## monoclinic Ni5Pd7 (space group C2/m)
r²SCAN results
resistivity × MFP, worst axis: 12.5 ×10⁻¹⁶ Ω m²
current spin polarization: 48 %

## rhombohedral K3PbIn3Br8 (space group R-3m)
r2SCAN+rVV10 results
average partial charge on potassium by Bader partitioning: 0.84 e
average partial charge on lead by Bader partitioning: 1.19 e
average partial charge on indium by Bader partitioning: 0.73 e
average partial charge on bromine by Bader partitioning: -0.74 e

## monoclinic NaHgMnCl6 (space group C2/c)
r2SCAN+U+rVV10 results
net magnetization: 0.0 μB/atom

## monoclinic La6CO5 (space group C2/m)
r²SCAN results
lanthanum 5d occupation number per atom: 1.7
band center ε_5d − EF of occupied La states: -3.09 eV
lanthanum 4f occupation number per atom: 0.2
band center ε_4f − EF of occupied La states: -2.92 eV
carbon 2p occupation number per atom: 3.0
band center ε_2p − EF of occupied C states: -1.88 eV

## tetragonal Pd5SbSe (space group P4/mmm)
r²SCAN results
heat of formation: -0.3 eV atom⁻¹

## Sr2LaIn3 (space group Cmmm)
r²SCAN results
average volume of strontium atoms by Bader partitioning: 21.6 Å³
average volume of lanthanum atoms by Bader partitioning: 27.2 Å³
average volume of indium atoms by Bader partitioning: 41.6 Å³

## orthorhombic RbHg2I (space group Cmcm)
r2SCAN+rVV10 results
heat of formation: -0.8 eV atom⁻¹

## tetragonal Y5Rh2Sb (space group I4/mcm)
r²SCAN results
R(450 nm): 43 %
R(550 nm): 46 %
R(633 nm): 49 %
R(650 nm): 49 %

## ReBrCl3 (space group C2/m)
r2SCAN+rVV10 results
rhenium 5d occupation number per atom: 5.2
rhenium 5d band centre (filled states only, valence band top at zero): -3.46 eV
bromine 4p occupation number per atom: 5.1
bromine 4p band centre (filled states only, valence band top at zero): -3.12 eV
chlorine 3p occupation number per atom: 5.3
chlorine 3p band centre (filled states only, valence band top at zero): -3.27 eV

## orthorhombic Ca4Pt (space group Cmce)
r2SCAN+rVV10 results
unscreened Drude plasma energy: 2.57 eV
smallest principal value of unscreened ħω_p: 2.50 eV
lowest plasmon energy ħω_pl: 7.27 eV
localized surface plasmon resonance quality factor −ε1/ε2 at 633 nm: 1.2
opaque-surface solar absorptance α_sol: 32 %
fraction of daylight transmitted by a 10-nm-thick film: 55 %

## Rb5KF5 (space group C2/m)
r2SCAN+rVV10 results
magnetization: 0.038 T
spin polarization at EF: 45 %

## orthorhombic Rb3Np2O5F2 (space group Cmmm)
r2SCAN+U results
heat of formation: -3.1 eV atom⁻¹

## orthorhombic Ni2SnBi (space group Pmmn)
r²SCAN results
position of the reflectivity dip: 520 nm
reflectance R(λ_dip): 51 %

## orthorhombic BaPdCuAl5 (space group Imm2)
r²SCAN results
position of the reflectivity dip: 720 nm
reflectance R(λ_dip): 53 %

## monoclinic BaTiSiO5 (space group C2/c)
r²SCAN results
mass density: 4.68 g/cm³

## cubic GdAlO3 (space group Pm-3m)
r²SCAN results
ratio of bulk modulus to shear modulus: 1.45
vl: 7.49 km/s
speed of sound (transverse waves): 4.49 km/s
Debye velocity: 4.97 km/s
Debye temperature: 683 K
minimum lattice thermal conductivity κ_min: 2.0 W/m·K
lab value: GdAlO3 (perovskite structure, Pnma): longitudinal speed of sound 6.75 km/s (polycrystal); GdAlO3 (perovskite, Pnma): transverse speed of sound 4.02 km/s (isotropic aggregate)

## Mg8Cu2Ag (space group C2/m)
r²SCAN results
resistivity × MFP, worst axis: 13.6 ×10⁻¹⁶ Ω m²

## La3Nb2N6 (space group I4/mmm)
r²SCAN results
absorptive part of the interband relative permittivity at 0.5 eV: 0.81
absorptive part of the interband relative permittivity at 0.75 eV: 0.60
absorptive part of the interband relative permittivity at 1 eV: 2.6
absorptive part of the interband relative permittivity at 1.25 eV: 3.3
absorptive part of the interband relative permittivity at 1.5 eV: 2.1
absorptive part of the interband relative permittivity at 2 eV: 1.3

## cubic VZn6 (space group Fm-3m)
r²SCAN results
EFG tensor eigenvalue Vzz for V: 0.00 ×10²¹ V/m²
EFG tensor eigenvalue Vzz for Zn: -8.45 ×10²¹ V/m²
ηQ(Zn): 0.52
Zn quadrupolar coupling magnitude: 24.9 MHz
max. NQR freq. (Zn): 7.14 MHz

## orthorhombic SrCa6Mg5 (space group Cmmm)
r²SCAN results
EFG tensor eigenvalue Vzz for Sr: -0.69 ×10²¹ V/m²
ηQ(Sr): 0.52
Sr quadrupolar coupling magnitude: 5.11 MHz
max. NQR freq. (Sr): 0.833 MHz

## RaSr4Se5 (space group C2/m)
r2SCAN+rVV10 results
electron m* (∥ b): 0.39 m₀
conduction-band effective mass along the [10−1] axis: 0.39 m₀
effective mass of electrons at an angle of 21° to [101]: 0.46 m₀

## monoclinic Zr5O2N5 (space group C2/m)
r²SCAN results
absorptive part of the interband relative permittivity at 3 eV: 4.0
absorptive part of the interband relative permittivity at 5 eV: 7.1

## Ag2SbBS4 (space group Pmn21)
r2SCAN shifted to the HSE06 gap results
theoretical E_onset − Eg: 0.21 eV
direct-transition absorption onset at α = 10 × 10⁴ cm⁻¹: 2.60 eV
direct absorption coefficient at 589 nm: 0.71 per μm
ideal PCE at 0.5 μm absorber thickness (direct transitions only): 17.9 %

## monoclinic Rb3LaF7 (space group Cm)
HSE06 results
max. abs. magnetic moment per F atom (within atomic spheres): 0.28 Bohr magnetons